* GaMe3 adsorbed on β-Si3N4(10-10) with 4.5 NH2 and 4.5 NH per nm², coverage 0.76 per nm², intact: r²SCAN+rVV10 shortest adsorbate–surface Ga–N distance 2.12 Å, largest Ga-C bond length change upon adsorption 0.047 Å